DFT results

Formula, Symmetry, Functional, Result
HfCuP, P-6m2, DFT-HSE06, incompressibility 170 GPa
MgBe3C8, "Immm, no. 71", rVV10, average volume per atom 10.7 Å³ per atom